Calculated properties

We ran DFT-PBEsol on Na_i migration in 3C-silicon carbide (F-43m, #216) (path: the lowest for long-range travel, charge +1) (remark: not checked against measurements) and found that its lowest principal value of the elastic dipole difference, saddle point minus orientation-averaged ground state (positive = expansive) is -14.5 eV, its middle eigenvalue of ΔP = P_saddle − ⟨P_ground state⟩, with ⟨ ⟩ the average over orientations (positive for lattice expansion) is 9.2 eV and its largest principal value of the saddle-point elastic dipole tensor relative to the orientationally averaged ground-state dipole tensor (positive for lattice expansion) is 9.2 eV. When P_i migration in o-hafnium oxide (Pca2_1, #29) (path: the lowest for long-range travel along one line, charge -1) is calculated with DFT-PBEsol (remark: a rival form or path lies close; not checked against measurements), the lowest principal value of the elastic dipole difference, saddle point minus orientation-averaged ground state (positive = expansive) is -19.5 eV, the middle eigenvalue of ΔP = P_saddle − ⟨P_ground state⟩, with ⟨ ⟩ the average over orientations (positive for lattice expansion) is -1.6 eV and the largest principal value of the saddle-point elastic dipole tensor relative to the orientationally averaged ground-state dipole tensor (positive for lattice expansion) is 12.1 eV.